Computed values

a-InGaZnO₄ model prepared by cooling at 3 K/ps, O atom (bonded to 1 In, 1 Ga and 1 Zn; to 2 In, 1 Ga and 1 Zn without the defect; 2.02 Å from the defect) at an O vacancy (charge +2; the missing O was bonded to 2 In, 1 Ga and 1 Zn; nearest metals In at 2.0 Å, Zn at 2.1 Å, Ga at 2.3 Å, In at 2.8 Å and In at 2.8 Å) / r²SCAN (remark: not checked against measurements; a learned potential made the glass; includes a lasting rearrangement of the glass; without the cell's charged background, about 0.2 eV higher per unit of positive charge; with the core hole its sign may differ) / initial-state O 1s core-level shift (CLS) from the mean O binding energy in the defect-free film 0.09 eV / initial-state ΔBE(O 1s) vs. the same atom without the defect 0.12 eV